Computed values

Formula	Space group	System	Theory	Remark	Result	lab value
Mg$_{3}$N$_{2}$	P$\bar{3}$m1	-	vdW-DF3-opt1	-	volume per atom 11.5 A^3/atom	-
Ta$_{7}$Co	Pm$\bar{3}$	-	PBEsol	-	min. optical phonon freq. at Γ (imag. as negative) 84.08 cm⁻¹	-
Ga2Sc4N3P3	P3m1	-	HSE06	-	E$_{form}$ -0.98 eV per atom	-
W2MoCo2Ni7	C2/m	-4.5% biaxial strain in the (010) plane	MS-PBEl	-	DOS within ~0.4 eV of E$_{F}$ 0.955 states/eV per atom	-
β-PbO	-	+2.4% biaxial strain in the (100) plane	LDA	-	calculated energy gap 1.94 eV	unstrained PbO (massicot (β), Pbcm): band gap = 2.8 eV (approximate value)
Zr2MnCu	Immm	-3% biaxial strain in the (001) plane	SG4	-	volume per atom 15.8 A^3/atom	-
1T-TiTe$_{2}$	P$\bar{3}$m1	-	vdW-DF3-opt1	-	E$_{form}$ -0.73 eV per atom	formation enthalpy = -50.9 kcal/mol
ZnCdTeSe	P4/mmm	-	HSE06	doubtful: it includes the strain energy of another functional's geometry	E$_{form}$ -0.39 eV per atom	-
CsOsF$_{6}$	R$\bar{3}$m	-	r²SCAN	-	elastic constant C$_{44}$ 1.55 GPa; maximum site-projected spin moment 2.286 Bohr magnetons	-
orthorhombic perovskite ScVO$_{3}$	-	-0.5% uniaxial strain along [010]	HSE06	-	volume per atom 10.2 A^3/atom	-
Mg$_{3}$LuAl$_{2}$N$_{3}$O$_{3}$	C2/m	-	SevenNet-0 (machine-learned potential)	-	isotropic shear modulus μ (Hill approximation) 96.25 GPa; VRH-averaged elastic modulus E 240.6 GPa; Hill-averaged Poisson ratio 0.250; v$_{L}$ (polycrystal) 7.357 km s⁻¹; polycrystalline transverse sound velocity 4.249 km s⁻¹; Θ$_{D}$ (elastic) 648.2 K	-
PdSe$_{2}$Br$_{6}$	P$\bar{1}$	-	LDA	doubtful: it includes the strain energy of another functional's geometry	E$_{form}$ -0.46 eV per atom	-
Ni5In2	Cccm	+3% biaxial strain in the (001) plane	r²SCAN	-	longest In–neighbour distance in the first coordination sphere 2.790 Å; relative change in the (001) interplanar spacing -2.487 %	-
ScN	P42/mnm	-	PBEsol	-	calculated energy gap 1.95 eV	ScN (Fm-3m): band gap = 0.9 eV
SrPdNiSi$_{5}$	Imm2	on the lattice of SrPdNiGa5	r²SCAN	-	mean NN distance 2.477 Å; first-shell ⟨d⟩ at the Si site 2.647 Å	-
CoCuAl$_{5}$	R3m	-	r²SCAN	-	cell parameter a 2.796 Å; c lattice constant 43.74 Å; crystallographic density D$_{x}$ 4.331 g/cc; mean NN distance 2.546 Å	-